Calculated properties

Within PBEsol on HSE06 geometries, substitutional Re on the Ga site in hexagonal GaN (charge +2, spin 1, about C3v symmetry, nucleus: N with 4 Ga at 1.93 to 1.96 Å, 3.77 Å from the atom with the most spin, mean of 6 alike) is found to have an isotropic part of the nitrogen-14 hyperfine tensor of 0.98 MHz, a nitrogen-14 anisotropic hyperfine parameter (A∥ − a)/2 of 0.16 MHz and an integrated spin magnetization in the atom's Voronoi volume of 0.007 electrons. Within PBEsol on HSE06 geometries, a complex of substitutional Zn on the Al site and substitutional Zr on the Al site in 2H-AlN (charge +1, spin 1/2, about Cs symmetry, nucleus: N with 4 Al at 1.89 to 1.90 Å, 2.92 Å from the atom with the most spin) is found to have an isotropic part of the nitrogen-14 hyperfine tensor of 1.75 MHz, a nitrogen-14 anisotropic hyperfine parameter (A∥ − a)/2 of 2.72 MHz, an e²Qq/h (¹⁴N) of 0.33 MHz and an integrated spin magnetization in the atom's Voronoi volume of 0.052 electrons. A complex of substitutional Al on the B site and a N-on-B antisite defect in h-BN (P63/mmc) (at the measured lattice, charge -1, spin 1/2, about C1 symmetry, nucleus: N with 2 B at 1.41 Å and 1 Al at 1.80 Å, 3.4 Å from the atom with the most spin) was studied in r²SCAN on HSE06 geometries (remark: this charge is never the stable one; a lower, rearranged state exists; in a test radical the isotropic part was over 25% off the all-electron value), where its isotropic part of the nitrogen-14 hyperfine tensor equals 12.9 MHz and its nitrogen-14 anisotropic hyperfine parameter (A∥ − a)/2 equals 2.72 MHz. Within DD-PBE0 on HSE06 geometries, a complex of a N-on-O antisite defect and a N-on-O antisite defect in sinoite (Si2N2O) (charge -1, spin 1/2, about Cs symmetry, nucleus: N with 3 Si at 1.72 to 1.73 Å, 2.76 Å from the atom with the most spin, mean of 2 alike) (remark: this charge is never the stable one) is found to have an isotropic part of the nitrogen-14 hyperfine tensor of 1.71 MHz, a nitrogen-14 anisotropic hyperfine parameter (A∥ − a)/2 of 1.55 MHz, an e²Qq/h (¹⁴N) of -2.10 MHz and an integrated spin magnetization in the atom's Voronoi volume of 0.024 electrons. Within HSE06, substitutional Pd on the Si site in β-Si3N4 (charge -3, spin 1/2, about C1 symmetry, nucleus: N with 3 Si at 1.72 to 1.77 Å, 4.73 Å from the atom with the most spin) is found to have an isotropic part of the nitrogen-14 hyperfine tensor of 3.98 MHz, a nitrogen-14 anisotropic hyperfine parameter (A∥ − a)/2 of 0.54 MHz, an e²Qq/h (¹⁴N) of -2.36 MHz, an asymmetry parameter of the electric-field-gradient (EFG) tensor of 0.17, an integrated spin magnetization in the atom's Voronoi volume of 0.011 electrons and a local s-channel spin population (PAW-sphere projection) of 0.001 electrons.